{"compound": "ZrTiO4", "space_group": "P2/c, #13", "method": "r2SCAN", "centroid of the Zr-projected phonon DOS [cm^-1]": 209, "centroid of the Ti-projected phonon DOS [cm^-1]": 331, "centroid of the O-projected phonon DOS [cm^-1]": 455}